CuPtSb (space group F-43m) was studied in HSEsol, where its theoretical band gap equals 0.00 eV.